crystal	space group	system	theory	result
Ta22TlGa5SnC16	R3m	-	DFT-r2SCAN	energy of formation -0.60 eV per atom
Ca12Ga11Si12AsN36	P1	-	DFT-r2SCAN	net moment 0.00 μB per atom
Ca1 Mg1 S2	R-3m	-	r2SCAN+rVV10	net moment 0.00 μB per atom
Bi1 Fe1 O4	P2/c	start: HSE06	G₀W₀@HSE06	band gap by G0W0 from HSE06 1.74 eV; least direct gap within one spin by G0W0 from HSE06 1.74 eV; splitting of the conduction edge between the spins by G0W0 from HSE06 0.00 eV; splitting of the valence edge between the spins by G0W0 from HSE06 0.00 eV
Ca3V5O12	R-3c	-	r2SCAN+U	net moment 0.35 μB per atom
Ga2 Hf6 Lu4 N5	C2/m	-	DFT-PBEsol	energy of formation -1.32 eV per atom
nickel bismuthide	Cmcm	-	DFT (LDA)	density 12.54 g/cm³; energy above competing phases 83 meV/atom; states at Fermi level 0.59 per eV per atom
In3 K3 Rh9 Sn8	P-6m2	-	r2SCAN+rVV10	energy of formation -0.41 eV per atom